ZnPtAgSc (F-43m, cubic), on the lattice of ScRhPtZn | DFT-LDA | density of states within about 0.2 eV of the Fermi energy 0.453 states/eV per atom | average Fermi velocity 6.609 10⁵ m/s
MnGa (Pm-3m) | GGA-PBEsol | average volume per atom 12.3 Å3/atom
Zn4RhSc (F-43m, cubic), +2.4% uniaxial strain along [001], other dimensions held | r2SCAN meta-GGA | average nearest-neighbor distance ⟨dNN⟩ 2.604 Å | minimum first-shell distance around Sc 2.918 Å | longest Sc bond length in the first coordination shell 3.059 Å
KBC (P63/mmc) | RPA@r2SCAN | heat of formation 0.14 eV per atom